DFT results

theta-alumina
functional: WC
calculated VBM–CBM gap: 4.64 eV
lab value: band gap = 7.4 eV (θ)

TiSnS2Se2 [P-3m1], aluminum-for-titanium substitution (Al_Ti), site fraction 1/4
functional: PBEsol+DMFT
maximum PM-phase persistent d-shell moment: 0.000 μ_B
largest instantaneous d-electron local moment: 1.370 μ_B

Ge8SSe2Te5 [P1]
functional: DFT-HSE06
remark: doubtful: the cells may differ in a second way, such as a distortion that only some of them made, so their differences needn't come from the stated change
calculated largest gap near E_F: 0.694 eV

Ir6Al2B, thin (111)-oriented layer, around 9 Å in thickness, indices relative to the ordered structure's axes
functional: DFT-PBEsol
lattice constant a: 5.549 Å
average nearest-neighbor distance: 2.179 Å
vertical distance between the top and bottom atoms: 6.699 Å

Nb5TiC6 [C2/m], (010) surface, 9.4 Å film
functional: DFT-HSE06
calculated VBM–CBM gap: 0.00 eV

YAuAgGa [Imm2]
functional: SOGGA
electronic density of states near the Fermi level (within about 0.4 eV): 0.353 states/eV per atom

Ca2Pd3AgSb4 [C222], cobalt-for-palladium substitution (Co_Pd) (5-fold site), site fraction 1/9
functional: DFT-r2SCAN
lattice constant a: 6.392 Å
b: 6.408 Å
length of lattice vector c: 11.11 Å
average nearest-neighbor distance at the 5-coordinate dopant site: 2.503 Å
relative change in volume per atom: -1.395 %

MnHfSb2 [P-3m1], (10-10) face, t_film = 10.3 Å
functional: DFT-PBEsol
electronic density of states near the Fermi level (within about 0.2 eV): 0.651 states/eV per atom
spin polarisation near the Fermi level: 6.53 %
highest spin moment of any atom: 3.534 μ_B